Calculated properties

monoclinic vanadium oxide VO$_4$ in C2/c | r2SCAN+D3(BJ) | O-site bond distance averaged over the first neighbor shell 1.449 Å
AgHgAsO3 in Cc | r2SCAN | O-site bond distance averaged over the first neighbor shell 2.202 Å
monoclinic lithium oxide Li$_2$O$_3$ in C2/m | PBE | O-site bond distance averaged over the first neighbor shell 1.861 Å
monoclinic As$_4$SeO in Pc | rev-vdW-DF2 | O-site bond distance averaged over the first neighbor shell 1.725 Å